Calculated properties

Compound; Symmetry; Functional; Remark; Highest phonon wavenumber at q = 0 (without LO–TO splitting) [cm^-1]
F2K3N4Rb; Cm; r2SCAN; without LO-TO splitting; 1944